Simulation summary

Calculations on charge-compensated La/Ga co-doped polar orthorhombic Hf<sub>0.5</sub>Zr<sub>0.5</sub>O<sub>2</sub> (Pca2_1) with La on 3.12% and Ga on 3.12% of cation sites and vacancies on 1.56% of O sites (stress-free, one quasi-random Hf15Zr15LaGaO63 cell) with HSE (remark: not checked against measurements) yield a K<sub>VRH</sub> of 197 GPa and a VRH shear modulus of 105 GPa.

Calculations on an O atom (bonded to 1 In, 1 Ga and 1 Zn; to 1 In, 1 Ga and 2 Zn without the defect; 2.31 Å from the defect) at an O vacancy (charge +2; the missing O was bonded to 1 In and 3 Zn; nearest metals Zn at 2.2 Å, In at 2.2 Å, Zn at 2.4 Å, Zn at 2.5 Å and Zn at 3.3 Å) in amorphous-phase InGaZnO<sub>4</sub> with r²SCAN (remark: not checked against measurements; a learned potential made the glass; without the cell's charged background, about 0.2 eV higher per unit of positive charge; with the core hole its sign may differ) yield an O 1s binding energy shift in the initial-state approximation, relative to the O mean in the pristine film of -0.07 eV and an initial-state contribution to the O 1s binding energy shift, referenced to the same atom with no defect present of 0.07 eV.

Calculations on the reaction Sc* + 3 F* + CH4(g) → Sc vacancy + ScF2(CH3)(g) + HF(g) at a top Sc atom (originally bonded to 5 F) on fivefold site of ScF<sub>3</sub>(100) (1.62 nm² cell) with RPBE//r2SCAN+rVV10 (remark: r2SCAN+rVV10 missed its lab check on which materials etch; the vacancy's form may be peculiar to r2SCAN+rVV10) yield a net reaction energy per atom removed of 7.21 eV.

Calculations on a surface O atom (bonded to H and 2 Hf; donating an H bond to O; 0.6 Å below the surface's top heavy atom; one of 3 alike) of hydroxylated monoclinic HfO2(-111), with 2.3 terminal OH and 2.3 bridging OH per nm² with PBEsol ΔSCF on r2SCAN+rVV10 geometries (remark: its lab check passed, but had no case like this) yield a binding energy E<sub>b</sub> of the oxygen 1s level with respect to the vacuum level on a scale anchored to one measured peak of 536.25 eV and a XPS chemical shift of O 1s from the substrate component of 0.90 eV.

Calculations on O in an interstitial position neighboring a substitutional N impurity (O<sub>i</sub>–N<sub>Si</sub>) in diamond cubic Si (in its lowest form at each charge) with HSE yield an Ω<sub>rel</sub> at q = 0 of -7.1 Å3, a minimum dE_f/dε over defect orientations for biaxial tensile strain in the (001) plane, charge state 0 of 45 meV/%, a largest (most positive or least negative) strain derivative of the formation energy among defect orientations, (001) biaxial tension, q = 0 of 67 meV/%, a rate of change of the formation energy with uniaxial-stress tensile strain along [110], q = 0, lowest value over orientations of -94 meV/% and a maximum ∂E<sub>form</sub>/∂ε over orientations, uniaxial tension along [110] with lateral relaxation, charge state 0 of 137 meV/%.

Calculations on the gas-phase reaction WCl5(OMe) → WCl5 + OMe with a collision-limit estimate on PBE0-D3(BJ) (remark: not checked against measurements; spin-orbit coupling is treated only roughly) yield a maximum possible log10 k∞ at 200 °C, k∞ in s⁻¹ of -9.4, a maximum possible log10 k∞ at 300 °C, k∞ in s⁻¹ of -4.5 and a maximum possible log10 k∞ at 400 °C, k∞ in s⁻¹ of -1.1.

With ωB97M-V//ωB97X-D3(BJ), we obtain for gaseous Hf(iPr)(OMe)3 (name: isopropyltrimethoxohafnium) an E(cation, optimized) − E(cation, neutral geometry) of -0.83 eV.

With rev-vdW-DF2, we obtain for NMe3 adsorbed on Co(0001), with a full layer of H in fcc hollows (coverage 1.19 per nm², reacted: C3H10N (with H from the surface, unbound)) (remark: not checked against measurements; other products may be lower) an E<sub>ads</sub> for reactive adsorption from the gas phase (negative if exothermic) of -0.50 eV.

Calculations on tetrakis(dimethylamido)titanium adsorbed on a full inhibitor layer of aniline (bound by aniline → C6H6N* + ½ H2; 1.9 per nm²) on bare Ru(0001) (1.57 nm² cell) with r2SCAN+rVV10 yield a shortest adsorbate–surface H–Ru distance (H of the adsorbate, Ru of the surface) of 2.68 Å, a height of the precursor's Ti relative to the undisturbed layer's topmost non-H atom of 3.2 Å and a net Bader charge of the adsorbed molecule of -0.02 e.

With DD-PBE0 on HSE06 geometries, we obtain for a vacancy of Si in HfSiO4 (I41/amd) (charge -1, spin 1/2, about C1 symmetry) a total hafnium spin population of 0.00 electrons, a total oxygen spin population of 1.00 electrons and a total silicon spin population of 0.00 electrons.

Calculations on the first-order saddle point on the gas-phase ligand-exchange pathway from TaCl<sub>5</sub> + SiH(CH<sub>3</sub>)<sub>3</sub> to TaHCl<sub>4</sub> + SiCl(CH<sub>3</sub>)<sub>3</sub> (singlet path) with ωB97X-D3(BJ) yield an absolute frequency of the imaginary mode of 161 cm^-1, a length of the additional Ta-Si bond between the two reactants of 3.29 Å, a Mayer bond order of the extra tantalum–silicon bond connecting the two reactant fragments of 0.16 and a total Hirshfeld charge of the reactant 1 fragment of -0.09 e.

Calculations on the gas-phase reaction NiMe2(tmeda) → NiMe(tmeda) + Me (tmeda: tetramethylethylenediamine) with a collision-limit estimate on PBE0-D3(BJ) (remark: not checked against measurements) yield a maximum possible log10 k∞ at 200 °C, k∞ in s⁻¹ of -0.3, a maximum possible log10 k∞ at 300 °C, k∞ in s⁻¹ of 3.2 and a maximum possible log10 k∞ at 400 °C, k∞ in s⁻¹ of 5.6.

Calculations on Sb-doped monoclinic ZrO<sub>2</sub> (P21/c) with Sb on 18.8% of cation sites and charge-compensating vacancies on 4.69% of O sites (stress-free, one quasi-random Zr26Sb6O61 cell) with r2SCAN+rVV10 yield a Q<sub>Bader</sub>(Sb), mean of 1.98 e, a Q<sub>Bader</sub>(Zr), mean of 2.68 e and a Q<sub>Bader</sub>(O), mean of -1.34 e.

Calculations on ScCl<sub>2</sub>(ads) → ScCl(ads) + Cl(ads) on Al<sub>3</sub>Sc(111) with mixed Al/Sc termination with RPBE//rev-vdW-DF2 (remark: this method puts whole depositions too far uphill) yield a reaction energy E<sub>rxn</sub>, non-interacting separate adsorbates of 0.91 eV.

Calculations on antipolar Pbca-ZrO<sub>2</sub> with 6.25% of the host cations replaced by yttrium and 1.56% of the oxygen sites left vacant to compensate (clamped to the polar phase's (111) plane at +1% biaxial strain, in its own lowest orientation, one quasi-random Zr30Y2O63 cell) with r²SCAN (remark: not checked against measurements) yield a calculated electronic band gap (counting any defect levels) of 3.98 eV.

Calculations on an O atom (bonded to 1 In and 2 Ga; 2.99 Å from the defect) at interstitial H (charge -1; as H on metal; nearest metals Ga at 1.6 Å, Ga at 2.9 Å, Ga at 3.1 Å, In at 3.2 Å and In at 3.2 Å) in amorphous mixed oxide of indium, gallium and zinc in the atomic proportions 1:4:1 with r²SCAN (remark: such values missed their lab check; a learned potential made the glass; usually not the lowest form at this charge; includes a lasting rearrangement of the glass) yield a ¹⁷O quadrupolar coupling constant C_Q of 6.73 MHz and an asymmetry parameter η of the electric field gradient tensor of 0.57.

Calculations on gaseous GeF(OH)⁻ (doublet, anion of: fluoro(hydroxo)germanium) with ωB97X-D3(BJ) yield a Hirshfeld partial charge on germanium of -0.28 e, a Hirshfeld partial charge on fluorine of -0.38 e, a Hirshfeld (stockholder) charge of coordinated OH of -0.34 e, a Hirshfeld spin population on the Ge atom of 0.88, a Hirshfeld spin population on the F atom of 0.04 and a Hirshfeld spin population of the OH ligand of 0.08.

With ωB97M-V/SMD//B3LYP-D4 with no outer waters, we obtain for aqueous C7H5NO4 (singlet, protonated at carboxyl O ×2; ligand, in any protonation state: dipicolinate) an intrinsic atomic orbital (IAO) charge of the most negative donor atom of -0.59 e and a charge of the most positive hydrogen atom in the intrinsic atomic orbital basis of 0.436 e.

With r2SCAN+rVV10 on rescaled rev-vdW-DF2 geometries, we obtain for the Sn_Si defect 1.4 Å beneath the Si-terminated MnP-type RhSi(011) surface (axes b < a < c, Sn relaxes off the site) (remark: the same calculation in rev-vdW-DF2 missed its lab check on pure metals) an energy to substitute tin for silicon, with solid α-tin and solid silicon as reservoirs of 1.41 eV and an energy change on moving the impurity to this site from an equivalent site 4.2 Å below the surface of -0.24 eV.

Calculations on the step running along the [011] direction on the (100) facet of TiN (Fm-3m) (unreconstructed, one layer high, from the vicinal (5 -1 1) surface with terraces 7.4 Å wide, lowest-energy edge termination in PBEsol at midway chemical potentials, whose least coordinated atom is N with 3 neighbours, with 0.5 more N atoms per period than the crystal and its terraces would have) with GGA-PBEsol (remark: the same calculation in r2SCAN+rVV10 missed its lab check) yield an E<sub>step</sub> per period (μ halfway between the pure-element limits) of 1114 meV, a step energy per unit length at chemical potentials midway between the pure-element limits of 374.1 meV/Å, a formation energy per step period at the chemical potential of elemental titanium of 2086 meV and a formation energy per step period at the chemical potential of elemental nitrogen of 142 meV.

With r2SCAN+rVV10//rev-vdW-DF2, we obtain for the reaction TaBr* + H* → Ta* + HBr* on Al-terminated Al3Ta(110) (remark: the same calculation in rev-vdW-DF2 missed its lab check; a lower minimum lies just before the saddle; the top lies below the separated reactants or products) an E<sub>act</sub> vs. separately adsorbed reactants of 2.33 eV.

With scalar-relativistic CCSD(T), we obtain for a pair of neutral Br and Au atoms in vacuum (lowest electronic state found, relative to the separate atoms) (remark: not checked against measurements) an interaction energy at a separation of 1.3 Å of 55.27 eV, an interaction energy at a separation of 1.4 Å of 34.30 eV, an interaction energy at a separation of 1.5 Å of 20.75 eV, an interaction energy at a separation of 1.6 Å of 11.93 eV, an interaction energy at a separation of 1.8 Å of 2.512 eV and an interaction energy at a separation of 2 Å of -1.238 eV.

Calculations on dicarbonyl(methylcyclopentadienyl)(nitrosyl)molybdenum adsorbed on a full inhibitor layer of (dimethylamino)trimethylsilane (bound by SiMe3(NMe2) + H* → SiC3H9* + C2H7N; 2.7 per nm²), less one molecule per cell, on a-Al<sub>2</sub>O<sub>3</sub> with an OH site density of 7.2 sites/nm² (1.11 nm² cell, gas at 10 Pa) with transition-state theory on optB88-vdW//r2SCAN+rVV10 (remark: not checked against measurements; one patch of a glass that a learned potential made; the slab has a lower form; with estimated vibrations) yield a log10 of the equilibrium fractional coverage by the intact molecule at 250 °C, ignoring reactions of -6.0.

Calculations on Pd incorporated on the Si sublattice (Pd<sub>Si</sub>) in low quartz (SiO<sub>2</sub>) (with the pure elements as reservoirs) with rev-vdW-DF2 with HSE06 band edges (remark: not converged with the cell's size; not checked against measurements) yield an E<sub>form</sub> (E<sub>F</sub> at midgap) of 10.34 eV and a thermodynamically stable charge state at E<sub>F</sub> = E<sub>VBM</sub> + E<sub>g</sub>/2 of -1 e.

Calculations on the reaction CH2NH* → CH2N* + H* on Si-terminated C49-TiSi2(021) (axes a < c < b) with optB88-vdW//rev-vdW-DF2 (remark: the same calculation in rev-vdW-DF2 missed its lab check) yield an energy of the activated complex relative to the reactant in the gas phase of -0.97 eV.

With CCSD(T)//ωB97X-D3(BJ), we obtain for gaseous TaCl3I (name: trichloroiodotantalum) (remark: not checked against measurements) an ionisation energy (vertical) of 7.19 eV, an adiabatic ionisation energy of 6.97 eV and an adiabatic electron affinity of 2.01 eV.

With r2SCAN+rVV10, we obtain for one NO molecule in borophosphosilicate glass with three B and two P to 14 Si (modelled as Si28B6P4O75) (at one cell's bottleneck, in a ring of 4 Si, 1 B, 2 P and 7 O atoms, centred 1.88 Å from the nearest atom of the undisturbed glass, closest contact N to O 2.33 Å, at the transition state) (remark: the glass is a bond-switching model; the search can miss sites where the gas takes an electron or reacts) a QTAIM charge of the molecule of -0.07 e, a spin population on the molecule normalised to that of the free molecule of 0.95, a bond distance within the molecule of 1.169 Å, a maximum displacement d<sub>max</sub> of any glass atom of 0.68 Å and an energy cost of deforming the glass of 0.60 eV.

With ωB97X-D3(BJ), we obtain for the GeCl<sub>4</sub> + CH<sub>3</sub>OH → GeCl<sub>3</sub>OCH<sub>3</sub> + HCl protolysis transition state in the gas phase (singlet path) an absolute frequency of the imaginary mode of 324 cm^-1 and a total Hirshfeld charge of the reactant 1 fragment of -0.18 e.

With ωB97M-V, we obtain for the gas-phase reaction Pb(OtBu)4 → Pb(OH)(OtBu)3 + Me2C=CH2 an absolute wavenumber of the transition state's imaginary normal mode of 1561 cm^-1, an internuclear distance of the partially broken C-H bond in the activated complex of 1.295 Å, an internuclear distance of the partially broken O-C bond in the activated complex of 2.118 Å and a R<sub>TS</sub>(O-H) for bond formation of 1.341 Å.

Calculations on a pair of neutral Si and Au atoms in vacuum (lowest electronic state found, classical scattering by the repulsive part of the potential, Si striking Au at rest, by laboratory energy) with scalar-relativistic r2SCAN (remark: not checked against measurements) yield a nuclear contribution to the stopping cross section at 114 eV of 99.6 eV Å², a nuclear contribution to the stopping cross section at 343 eV of 189 eV Å², a nuclear contribution to the stopping cross section at 1143 eV of 331 eV Å² and a nuclear contribution to the stopping cross section at 3428 eV of 503 eV Å².

With r2SCAN ΔSCF on HSE06 geometries, we obtain for an O atom (bonded to 2 Zn at 1.95 to 2.04 Å and 2 In at 2.11 to 2.18 Å; 3.5 Å into the amorphous In3GaZn2O8 from the interface) in a stack of a-HfO<sub>2</sub> on a-In<sub>3</sub>GaZn<sub>2</sub>O<sub>8</sub> (remark: atoms' shifts narrowly missed their lab check; one small model of the interface) an O 1s binding energy shift relative to the average inside the amorphous In<sub>3</sub>GaZn<sub>2</sub>O<sub>8</sub> of 0.08 eV.

Calculations on Si–N bond cleavage by HF<sub>2</sub>⁻ at Si(NH<sub>2</sub>)<sub>2</sub>-NH in the Si(NH<sub>2</sub>)<sub>2</sub>NH(SiH<sub>2</sub>NH) ring (silicon nitride cluster model) in aqueous solution (3 further explicit waters, etchant at 1 mol/L, associative path) with ωB97M-V/SMD//B3LYP-D4 (remark: this method missed its lab check) yield a Gibbs free energy of the reactant complex relative to the separated reactants at 25 °C of 31.6 kJ mol⁻¹, a relative Gibbs energy of TS1 (Si-F formation, 25 °C, separated reactants taken as zero) of 38.2 kJ mol⁻¹, a Gibbs free energy of the first intermediate (adduct) relative to the separated reactants at 25 °C of -29.1 kJ mol⁻¹, a Gibbs energy ΔG of the 2nd intermediate (addition complex) relative to the infinitely separated reactants at 25 °C of -46.6 kJ mol⁻¹ and a G<sub>rel</sub> of the product complex (25 °C, reference: infinitely separated reactants) of -116.1 kJ mol⁻¹.